DFT results

With PBEsol, we obtain for Mg_Zr in m-zirconia (charge -2) an on-site force constant of Mg (softest direction) of 5.9 eV/Å², an on-site force constant of Mg (intermediate direction) of 7.1 eV/Å² and an on-site force constant of Mg (stiffest direction) of 8.6 eV/Å².

Calculations on the reaction Rh(acac)3* → Rh(acac)2* + acac* on Rh(111) (acac: acetylacetonate) with harmonic transition-state theory on rev-vdW-DF2 (remark: this method missed its lab check on barriers; only an estimate, as no saddle converged) yield a log10 of the forward rate constant in s⁻¹ (200 °C) of 5.0, a log10 of the forward rate constant in s⁻¹ (300 °C) of 6.5, a log10 of the forward rate constant in s⁻¹ (400 °C) of 7.5, a log10 of the backward rate constant in s⁻¹ (300 °C, per site at unit coverages) of -4.7 and a log10 of the reaction probability per collision from the gas (300 °C) of 0.0.